Simulation summary

compound, space group, theory, remark, mixing energy relative to Si3P4 and Ge3P4 in the P63/m structure [meV atom⁻¹]
ordered Si0.5Ge2.5P4, Pm, DFT (r2SCAN), doubtful: it includes the strain energy of another functional's geometry, 3.476